Formula	Space group	Theory	Remark	Computed exciton binding energy included in the optical gap [eV]
rhombohedral Cs₃Bi₂CuS₅	No. 160	the Wannier-Mott model (on r²SCAN's masses and permittivity)	by the Wannier-Mott model	0.06
monoclinic ZnInGaS₄	No. 11	the Wannier-Mott model (on r²SCAN's masses and permittivity)	by the Wannier-Mott model	0.06